DFT results

HSEsol run on orthorhombic InGaP₂ (Pmn2₁), (1 0 0)-oriented surface, 4.0 Å thick film finished: ionisation energy = 6.2 eV
HSE06@PBE run on wurtzite MgTe (P63mc), (10-10) surface, 11.9 Å film finished: ionisation energy = 6.3 eV
PBEsol+D3(BJ) run on orthorhombic Ga₂AlAs₃ (Imm2), (1 0 0)-oriented surface, 6.1 Å thick film finished: ionisation energy = 5.1 eV
HSE06@PBE run on orthorhombic Cs₂SnBr₂I₄ (Imm2), (1 1 0)-oriented surface, 13.7 Å thick film finished: ionisation energy = 6.4 eV